First-principles data

* AuCu3-type ScGa$_3$, r2SCAN structure: r2SCAN average carrier speed at the Fermi level 9.47 ×10⁵ m/s
* Sr$_2$Cu$_2$O$_5$ (Pbam), r2SCAN structure, axes c < a < b: PBEsol (remark: it has a gap, or nearly one, in some functional, so may be no metal) average carrier speed at the Fermi level 2.48 ×10⁵ m/s
* CoGa$_3$ (P4$_2$/mnm), r2SCAN structure: PBEsol average carrier speed at the Fermi level 4.15 ×10⁵ m/s
* Lu4Rh7Ge6 (Im-3m), r2SCAN structure: r2SCAN average carrier speed at the Fermi level 3.75 ×10⁵ m/s
* Sc4Ir7Ge6 (Im-3m), r2SCAN structure: HSE06 average carrier speed at the Fermi level 4.08 ×10⁵ m/s
* InBi (P4/nmm), r2SCAN structure: r2SCAN (remark: without dispersion, so weakly bound layers or chains may lie too far apart) average carrier speed at the Fermi level 7.69 ×10⁵ m/s
* SrAg$_2$Si$_2$ (I4/mmm), r2SCAN structure: PBEsol average carrier speed at the Fermi level 8.74 ×10⁵ m/s
* TlCu$_2$Se$_2$ (I4/mmm), r2SCAN structure: HSE06 average carrier speed at the Fermi level 5.62 ×10⁵ m/s
* LiPtAl$_2$ (Fm$\bar{3}$m), r2SCAN structure: r2SCAN + SOC average carrier speed at the Fermi level 10.7 ×10⁵ m/s
* CsCl-type LiHg, r2SCAN structure: r2SCAN + SOC average carrier speed at the Fermi level 12.7 ×10⁵ m/s
* Mo$_5$As$_4$ (I4/m), r2SCAN structure: PBEsol average carrier speed at the Fermi level 3.96 ×10⁵ m/s
* β1-Mg$_3$In, r2SCAN structure: LAK average carrier speed at the Fermi level 9.98 ×10⁵ m/s
* Sr$_2$Cu$_6$P$_5$ (I4/mmm), r2SCAN structure: PBEsol average carrier speed at the Fermi level 5.87 ×10⁵ m/s
* SrPdIn$_4$ (Cmcm), r2SCAN structure, axes a < c < b: HSE06 average carrier speed at the Fermi level 9.60 ×10⁵ m/s
* Nb$_2$SnC MAX phase, r2SCAN structure: HSE06 average carrier speed at the Fermi level 8.10 ×10⁵ m/s
* SrGe$_2$ (P$\bar{3}$m1), r2SCAN structure: r2SCAN + SOC average carrier speed at the Fermi level 5.65 ×10⁵ m/s
* SrMgIn3 (I-4m2), r2SCAN structure: HSE06 average carrier speed at the Fermi level 10.3 ×10⁵ m/s
* LiMgPdSn (F-43m), r2SCAN structure: r2SCAN + SOC average carrier speed at the Fermi level 10.4 ×10⁵ m/s
* IrGa2 (Cmcm), r2SCAN structure, axes a < c < b: LAK average carrier speed at the Fermi level 9.08 ×10⁵ m/s
* YPd (Cmcm), r2SCAN structure, axes a < c < b: LAK average carrier speed at the Fermi level 5.75 ×10⁵ m/s
* antiperovskite Y$_3$InC, r2SCAN structure: HSE06 (remark: its Fermi surface is small, so slight doping could change this greatly) average carrier speed at the Fermi level 3.56 ×10⁵ m/s
* LiIrB (Fddd), r2SCAN structure, axes a < b < c: HSE06 average carrier speed at the Fermi level 5.95 ×10⁵ m/s